Computed values

At the TASK level, a threefold-coordinated C atom with one dangling bond and three Si neighbours, near the interface between Al₂O₃ and 4H-SiC(0001) (1.1 Å inside 4H-SiC from interface 2, Al₂O₃/4H-SiC on the (0001̄) C face) (remark: one site in one model; shallow levels aren't counted) shows a favoured charge state with the Fermi energy at the 4H-SiC VBM of 0.00 e and a stable defect charge in the n-type limit (E_F = E_CBM) of 4H-SiC of -1 e. According to harmonic transition-state theory on rev-vdW-DF2, the surface step MoF₆* + H* ⟶ MoF₅* + HF* on tetragonal MoSi₂(112) terminated by Si (remark: this method missed its lab check on barriers; a much lower path may exist; only an estimate, as no saddle converged; further bonds break past the saddle) has a log10 k_fwd (s⁻¹ per site, unit coverages) at 200 °C of -10.7, a log10 k_fwd (s⁻¹ per site, unit coverages) at 300 °C of -6.4, a log10 k_fwd (s⁻¹ per site, unit coverages) at 400 °C of -3.4 and a log10 of the site-normalized backward rate constant in s⁻¹ at unit coverages, 300 °C of 0.3. At the r²SCAN level, an O atom (bonded to 2 Ga and 1 Zn at 1.85 to 1.94 Å) in a-InGaZnO₄ model prepared by cooling at 3 K/ps (undefected host, quenched structure no. 1) (remark: such values missed their lab check; a learned potential made the glass) shows an oxygen-17 quadrupolar coupling C_Q of 5.43 MHz and a quadrupolar asymmetry parameter η_Q of 0.84. At the PBEsol ΔSCF on r2SCAN+rVV10 geometries level, a C atom (bonded to H, C and S; C-C 1.39 Å, C-S 1.70 Å) of intact adsorbed thiophene on clean α-Al₂O₃(0001) surface (at a coverage of 0.73/nm²) (remark: its lab check passed, but had no case like this) shows a binding energy E_b of the carbon 1s level with respect to the vacuum level of the surface without adsorbates (calibrated to one measured line) of 290.99 eV. At the HSE06 on r2SCAN geometries level, β-Ga₂O₃:Cl (C2/m, [Cl] = 9.5×10²⁰ cm⁻³, on 1.67% of O sites) (periodic array of neutral dopants, site beside 3 Ga (1 of them tetrahedral), at the undoped r2SCAN lattice, no spin-orbit coupling) (remark: not checked against measurements) shows a penetration of the Fermi level into the conduction band of the impurity-free host with as many electrons in a uniform positive background of 1.071 eV. According to r2SCAN+rVV10 on rescaled rev-vdW-DF2 geometries, inward hopping of O at the Ru (0001) facet (1.7 O nm⁻², initial state: lowest-energy site ≤ 2.15 Å deep, final state: lowest-energy site 2.15–4.3 Å deep) has an overall barrier height excluding zero-point energy of 2.76 eV. At the r2SCAN-D4//ωB97X-D3(BJ) level, the gas-phase DEA pathway of Ru(C₄H₆)(CO)₂ with Ru(C₄H₆)(CO)⁻ as the ionic fragment and CO as the neutral fragment (ligand: butadiene) (remark: not checked against measurements) shows a thermochemical reaction threshold ΔE(0 K) of 1.16 eV. According to r2SCAN+rVV10, defective SrTiO₃ (perovskite, 4 f.u. cell, 1 Ti vacancy + 2 O vacancies) (lowest-energy configuration found, zero stress, space group P1) (remark: not checked against measurements) has an ECoN(Ti) of 4.8, a maximum Ti displacement from the ideal position of 0.31 Å and a maximum O displacement from the ideal position of 0.57 Å. According to r2SCAN ΔSCF, the B-C pair (B_Si–C_N) in β-Si₃N₄ (charge +2, on the N site with 3 Si at 1.73 Å, atom: N with 1 C at 1.35 Å and 2 Si at 1.87 to 1.89 Å, 1.3 Å from the defect) (remark: such values missed their lab check) has an initial-state N 1s binding-energy shift with respect to the corresponding site in the pristine crystal of 3.60 eV. According to LAK, the N site occupied by O in a stack of amorphous HfO₂ between two TaN(001) contacts (at interface 1, in the electrode monolayer next to the oxide, with 1 Hf–defect and 5 Ta–defect bonds, 8.0×10¹³ cm⁻²) (remark: one site in one model; only its sign was checked against measurements) has a change in electron barrier height, ΔΦ_B,n (positive = higher EWF) of -0.08 eV. At the PBEsol level, the (101) twin boundary in β-Ga2O3 (remark: not checked against measurements) shows an E_GB of 0.252 J m⁻². At the rev-vdW-DF2 level, Ti(CH3)2Cp2 adsorbed on Si-terminated C54-TiSi2(111) precovered with 17.6 Ti per nm² (simulation cell of 1.82 nm² in the surface plane) (remark: the program warned about an electronic state; it may split as it lands) shows a Bader net charge Q_ads of -2.67 e, an adsorption-induced work function change of -0.25 eV and a highest-frequency harmonic mode of the adsorbate of 3151 cm⁻¹. According to r²SCAN, a single N-for-O substitution in an amorphous oxide with cation composition In:Ga:Zn = 5:1:6 (O site with In–O bonds of 2.03 and 2.09 Å and Zn–O bonds of 2.05 and 2.44 Å before substitution) (remark: a learned potential made the glass; not checked against measurements, and a related check on crystals missed; one site in one model) has a ΔE_rxn of O vacancy filling (½N₂ reference, charge 0 → -1, E_F = E_C, negative when favored) of 1.93 eV and a ΔE_rxn of O vacancy filling (½N₂ reference, charge +2 → -1, E_F = E_C, negative when favored) of 1.99 eV. At the r2SCAN on r2SCAN+rVV10 geometries level, La impurity replacing Zr at the 180° DW on (100) in the polar o-phase (Pca2_1) of ZrO₂ (tetragonal mode in phase across the wall, in-register polar layers, -1 charge state, defect position (0, 0, 0) in nonpolar parent cell units, one defect every 51 Å² of wall, non-crossing wall motion (O within its cation tetrahedron)) (remark: not checked against measurements; depends on the cell's width) shows an E_b of the pristine domain wall (same wall area) of 0.182 eV. At the RPBE level, the (20-25)[1-210] symmetric tilt grain boundary in hcp Zr (remark: the same calculation in r2SCAN missed its lab check; may depend on the cell's size) shows an E_GB of 0.486 J m⁻². At the HSE06 on r2SCAN+rVV10 geometries level, zirconium-doped, cation-deficient AlN, hexagonal BN-like polymorph with planarity enforced, 18.8% dopant and 6.25% compensating vacancies on cation sites (fully relaxed, single Al₃₆Zr₉N₄₈ SQS) (remark: not checked against measurements) shows an E_VBM − E_VBM(wurtzite), aligned at the anions of 0.31 eV and a conduction band edge position relative to the wurtzite conduction band edge, aligned at the anions of -0.39 eV.